{"formula": "a Ga vacancy with added H near the interface of Si3N4 on the polar faces of Al0.25Ga0.75N", "case": "3.2 Å into the Al0.25Ga0.75N from interface 1, the metal face, (0001), of Al0.25Ga0.75N against Si3N4", "xc": "HISS", "remark": "one site in one model; the defect moves or rebonds away from this site; includes a wider rearrangement of the stack; the same calculation in HSE06 missed its lab check", "ε(+4/0) − E_VBM, Al₀.₂₅Ga₀.₇₅N [eV]": 1.00}
{"formula": "N3≡Ga• + NH₂ near the polar-face SiO₂/Al₀.₂₅Ga₀.₇₅N interface", "case": "site in Al₀.₂₅Ga₀.₇₅N, distance to interface 1 = 0.6 Å, Al₀.₂₅Ga₀.₇₅N(0001) metal face next to SiO₂", "xc": "HISS", "remark": "one site in one model; a lower structure may be missing; the passivant also bonds to other atoms; its depth differs with its charge; the same calculation in HSE06 missed its lab check", "ε(+2/0) − E_VBM, Al₀.₂₅Ga₀.₇₅N [eV]": 1.00}